First-principles data

Q: What does rev-vdW-DF2 give for H abstraction from HCOOH* to give HCOO* and H* on Mo(110) bearing 1.7 PhEt per nm² (1.75 nm² cell, PhEt: ethylbenzene) (remark: the search may have missed a lower arrangement of the layer)?
A: The TS O···H distance (bond cleavage) is 1.26 angstrom, the magnitude of the TS imaginary frequency with the slab atoms held fixed is 1317 1/cm, the net Bader charge of the adsorbate at the transition state is -1.25 e and the E_ZPE(TS) − E_ZPE(IS) is -0.18 eV.

Task: estimate the rev-vdW-DF2 result for the elementary step *H2O + *O → 2 *OH over Rh(111).
Answer: TS O···H distance (bond cleavage) 1.32 angstrom, H···O distance in the TS geometry (bond making) 1.14 angstrom, magnitude of the TS imaginary frequency with the slab atoms held fixed 608 1/cm, net Bader charge of the adsorbate at the transition state -0.81 e and E_ZPE(TS) − E_ZPE(IS) -0.10 eV